DFT results

Task: estimate the LDA result for BaPbTe2 [R-3m].
Answer: elastic constant C13 34.39 GPa, elastic constant C33 59.40 GPa, elastic constant C44 36.97 GPa, Poisson's ratio (Hill average) 0.280, longitudinal speed of sound in a polycrystal 3.186 km/s and transverse speed of sound in a polycrystal 1.761 km/s

Q: What does HSE06 give for rhombohedral Be₂Mg₂SeTe₃ [R3m, No. 160]?
A: The elastic constant C13 is 28.26 GPa, the elastic constant C33 is 104.8 GPa, the elastic constant C44 is 15.12 GPa, the Poisson's ratio (Hill average) is 0.306, the longitudinal speed of sound in a polycrystal is 4.311 km/s and the transverse speed of sound in a polycrystal is 2.278 km/s.

Task: estimate the PBEsol result for YInS2 [R3m].
Answer: elastic constant C13 28.74 GPa, elastic constant C33 90.86 GPa, elastic constant C44 17.60 GPa, Poisson's ratio (Hill average) 0.290, longitudinal speed of sound in a polycrystal 4.094 km/s and transverse speed of sound in a polycrystal 2.225 km/s

Q: What does PBEsol give for TiZr2MoN4 [P3m1]?
A: The elastic constant C13 is 164.3 GPa, the elastic constant C33 is 636.9 GPa, the elastic constant C44 is 124.5 GPa, the largest spin moment on one atom is 0.147 μB, the Poisson's ratio (Hill average) is 0.277 and the longitudinal speed of sound in a polycrystal is 7.945 km/s.

Task: estimate the PBEsol result for tetragonal Si₂VW [P4mm, No. 99].
Answer: elastic constant C13 161.1 GPa, elastic constant C33 423.9 GPa, elastic constant C44 147.8 GPa, Drude plasma energy (mean over directions) 3.790 eV, Drude plasma energy (in the basal plane) 4.394 eV and Drude plasma energy (along c) 2.115 eV

Q: What does PBEsol give for trigonal BeHPSr [P3m1, No. 156]?
A: The elastic constant C13 is 32.56 GPa, the elastic constant C33 is 105.5 GPa, the elastic constant C44 is 61.79 GPa, the Poisson's ratio (Hill average) is 0.177, the longitudinal speed of sound in a polycrystal is 6.349 km/s and the transverse speed of sound in a polycrystal is 3.978 km/s.

Task: estimate the GAM result for Na3HCl2 [P-3m1].
Answer: elastic constant C13 12.37 GPa, elastic constant C33 39.67 GPa, elastic constant C44 12.50 GPa, Poisson's ratio (Hill average) 0.298, longitudinal speed of sound in a polycrystal 4.345 km/s and transverse speed of sound in a polycrystal 2.332 km/s

Task: estimate the PBEsol result for tetragonal GeN₄SnZn₂ [I-4, No. 82].
Answer: elastic constant C13 134.3 GPa, elastic constant C33 231.0 GPa, elastic constant C44 116.0 GPa, Poisson's ratio (Hill average) 0.291, longitudinal speed of sound in a polycrystal 6.495 km/s and transverse speed of sound in a polycrystal 3.528 km/s

Q: What does HSE06 give for tetragonal Co₂RuV [P4/mmm, No. 123]?
A: The elastic constant C13 is 199.8 GPa, the elastic constant C33 is 457.9 GPa, the elastic constant C44 is 211.2 GPa, the Poisson's ratio (Hill average) is 0.268, the longitudinal speed of sound in a polycrystal is 7.171 km/s and the transverse speed of sound in a polycrystal is 4.039 km/s.

Q: What does PBEsol give for tetragonal HfPdPtZn [I-4m2, No. 119]?
A: The elastic constant C13 is 167.9 GPa, the elastic constant C33 is 277.7 GPa, the elastic constant C44 is 77.17 GPa, the Drude plasma energy (mean over directions) is 2.094 eV, the Drude plasma energy (in the basal plane) is 2.493 eV and the Drude plasma energy (along c) is 0.856 eV.

Q: What does PBEsol give for Y2SnS [R-3m]?
A: The elastic constant C13 is 73.09 GPa, the elastic constant C33 is 117.7 GPa, the elastic constant C44 is 48.38 GPa, the Poisson's ratio (Hill average) is 0.358, the longitudinal speed of sound in a polycrystal is 4.426 km/s and the transverse speed of sound in a polycrystal is 2.083 km/s.

Q: What does PBEsol give for tetragonal AlHO₃Sr₂ [I4mm, No. 107]?
A: The elastic constant C13 is 59.44 GPa, the elastic constant C33 is 149.7 GPa, the elastic constant C44 is 54.80 GPa, the Poisson's ratio (Hill average) is 0.241, the longitudinal speed of sound in a polycrystal is 6.388 km/s and the transverse speed of sound in a polycrystal is 3.732 km/s.

Task: estimate the PBEsol result for rhombohedral ordered Cs₀.₅K₀.₅H [R3m, No. 160].
Answer: elastic constant C13 4.40 GPa, elastic constant C33 31.55 GPa, elastic constant C44 7.29 GPa, Poisson's ratio (Hill average) 0.231, longitudinal speed of sound in a polycrystal 2.853 km/s and transverse speed of sound in a polycrystal 1.688 km/s

Q: What does PBEsol give for tetragonal LiMgSr₂ [P4mm, No. 99]?
A: The elastic constant C13 is 10.79 GPa, the elastic constant C33 is 31.01 GPa, the elastic constant C44 is 14.30 GPa, the Drude plasma energy (mean over directions) is 3.220 eV, the Drude plasma energy (in the basal plane) is 3.398 eV and the resistivity times mean free path, ρλ (mean over directions) is 25.54 10⁻¹⁶ Ω m².

Q: What does PBEsol give for BaMgPH [P3m1]?
A: The elastic constant C13 is 26.96 GPa, the elastic constant C33 is 36.73 GPa, the elastic constant C44 is 39.29 GPa, the Poisson's ratio (Hill average) is 0.222, the longitudinal speed of sound in a polycrystal is 4.565 km/s and the transverse speed of sound in a polycrystal is 2.730 km/s.

Q: What does HSE06 give for Zr2CuHg [P4/mmm]?
A: The elastic constant C13 is 96.35 GPa, the elastic constant C33 is 163.3 GPa, the elastic constant C44 is 44.47 GPa, the Poisson's ratio (Hill average) is 0.368, the longitudinal speed of sound in a polycrystal is 3.974 km/s and the transverse speed of sound in a polycrystal is 1.817 km/s.

Task: estimate the PBEsol result for tetragonal AlCuNbRh [P4mm, No. 99].
Answer: elastic constant C13 148.9 GPa, elastic constant C33 260.9 GPa, elastic constant C44 130.8 GPa, Drude plasma energy (mean over directions) 4.954 eV, Drude plasma energy (in the basal plane) 5.392 eV and Drude plasma energy (along c) 3.932 eV

Q: What does PBEsol give for tetragonal Al₃AsP₂ [I-4m2, No. 119]?
A: The elastic constant C13 is 62.25 GPa, the elastic constant C33 is 120.3 GPa, the elastic constant C44 is 56.06 GPa, the Poisson's ratio (Hill average) is 0.275, the Vickers hardness (empirical estimate) is 6.540 GPa and the longitudinal speed of sound in a polycrystal is 7.024 km/s.

Q: What does HSE06 give for tetragonal GaNbZn₂ [P4/mmm, No. 123]?
A: The elastic constant C13 is 74.88 GPa, the elastic constant C33 is 236.7 GPa, the elastic constant C44 is 93.92 GPa, the Poisson's ratio (Hill average) is 0.228, the longitudinal speed of sound in a polycrystal is 5.611 km/s and the transverse speed of sound in a polycrystal is 3.330 km/s.

Q: What does PBEsol give for In3GaAl3P7 [R3m]?
A: The elastic constant C13 is 42.49 GPa, the elastic constant C33 is 150.1 GPa, the elastic constant C44 is 34.48 GPa, the Poisson's ratio (Hill average) is 0.281, the Vickers hardness (empirical estimate) is 5.952 GPa and the longitudinal speed of sound in a polycrystal is 5.862 km/s.

Q: What does PBEsol give for rhombohedral As₂LaRu [R-3m, No. 166]?
A: The elastic constant C13 is 81.35 GPa, the elastic constant C33 is 144.5 GPa, the elastic constant C44 is 63.46 GPa, the Drude plasma energy (mean over directions) is 4.026 eV, the Drude plasma energy (in the basal plane) is 4.237 eV and the Drude plasma energy (along c) is 3.567 eV.

Task: estimate the PBEsol result for rhombohedral GaIn₃N₇Sc₃ [R3m, No. 160].
Answer: elastic constant C13 99.82 GPa, elastic constant C33 384.2 GPa, elastic constant C44 100.1 GPa, Poisson's ratio (Hill average) 0.259, longitudinal speed of sound in a polycrystal 7.252 km/s and transverse speed of sound in a polycrystal 4.138 km/s

Task: estimate the PBEsol result for tetragonal Sc₂ZnZr [P4mm, No. 99].
Answer: elastic constant C13 66.67 GPa, elastic constant C33 92.71 GPa, elastic constant C44 53.09 GPa, Drude plasma energy (mean over directions) 2.860 eV, Drude plasma energy (in the basal plane) 2.997 eV and Drude plasma energy (along c) 2.566 eV

Q: What does LDA give for tetragonal Na₃O₄Re [I-42m, No. 121]?
A: The elastic constant C13 is 33.79 GPa, the elastic constant C33 is 47.12 GPa, the elastic constant C44 is 17.06 GPa, the Poisson's ratio (Hill average) is 0.312, the longitudinal speed of sound in a polycrystal is 4.083 km/s and the transverse speed of sound in a polycrystal is 2.133 km/s.